HSE predicts that a substitutional Al at the Si of a dangling bond backed by two N and one O, close to the interface between a Si4O5N2 overlayer and Si(001) (1.9 Å into the amorphous Si4O5N2 from interface 1) (remark: one site in one model; a hybrid's energy for a metal is a doubtful reference; not checked against measurements) has a passivation reaction energy (negative if exothermic) exchanging atoms with fcc Al and Si (Fermi level at mid-gap of Si) of -1.49 eV.